Simulation summary

In7As2Sb5 (P1), neutral As-on-Sb antisite (site 3 of 5), 42-atom cell, from the pure elements
functional: GGA-PBEsol
formation energy E_f: -0.18 eV

Sc2ZrO (Cmmm), Xe(i) (q = 0) center, 36-atom cell, chemical potentials of the pure elements
functional: HSE
remark: doubtful: it includes the strain energy of another functional's geometry
formation energy E_f: 7.54 eV

InAl2As3 (P3m1), V(As) (q = 0) center (site 3 of 6), 36-atom cell, chemical potentials of the pure elements
functional: PET-OMat-S (machine-learned potential)
formation energy E_f: 3.76 eV

Sn5Ge3Si4 (P3m1), V(Si) (q = 0) center (site 1 of 4), 36-atom cell, chemical potentials of the pure elements
functional: LAK
remark: doubtful: it includes the strain energy of another functional's geometry
formation energy E_f: 0.06 eV

PbTe2 (Pa-3), Pb(Te) (q = 0) center, 24-atom simulation cell, Pb-rich chemical potentials
functional: r2SCAN+rVV10+SOC
formation energy E_f: 0.34 eV

Sn2Sb2Se5 (P-3m1), neutral Se-on-Sb antisite, 36-atom cell, from the pure elements
functional: MACE-MPA-0 (machine-learned potential)
remark: doubtful: it includes the strain energy of another functional's geometry
formation energy E_f: 1.17 eV

MgPd7Sb2As2 (C2/m), neutral B interstitial, 48-atom cell, from the pure elements
functional: r²SCAN
remark: doubtful
formation energy E_f: 0.63 eV

Ta2NbFe8Ga (P3m1), V(Fe) (q = 0) center (site 3 of 4), 36-atom cell, chemical potentials of the pure elements
functional: r²SCAN
remark: doubtful: the cells may be in different spin or electronic states, so their differences needn't come from the stated change
formation energy E_f: 1.86 eV